Computed values

We ran BLYP on Ta$_{3}$NbNi$_{2}$Si$_{4}$ (Cm) (remark: doubtful: it includes the strain energy of another functional's geometry) and found that its energy of mixing ΔE$_{mix}$ (reference states: Nb$_{2}$NiSi$_{2}$ and Ta$_{2}$NiSi$_{2}$, both in space group Immm) is -0.745 meV per atom.